Simulation summary

compound	symmetry	case	method	remark	ΔE$_f$ [eV atom⁻¹]
In$_2$Ga$_2$SSe$_3$	P3m1, #156	-	PBE+D3(BJ)	-	-0.53
MoPd$_2$Co$_3$Si$_3$	Amm2, #38	-	DFT (PBEsol)	-	-0.50
FeTi2S2Se2	C2/m	-	SevenNet-0 (machine-learned potential)	-	-1.04
Ga$_3$Pb	Pm-3m, #221	-	DFT-LDA	doubtful: it includes the strain energy of another functional's geometry	0.15
CuC$_2$N$_2$S$_2$	-	two-dimensional crystal	AM05	-	0.38
Au$_2$In	I4/mmm, #139	-	MACE-MPA-0 (machine-learned potential)	-	-0.16
SbGa$_3$AlP$_5$	R3m, #160	-	r2SCAN meta-GGA	-	-0.30
VCuBr$_2$F	P2/m, #10	-	LAK	doubtful: it includes the strain energy of another functional's geometry	-1.47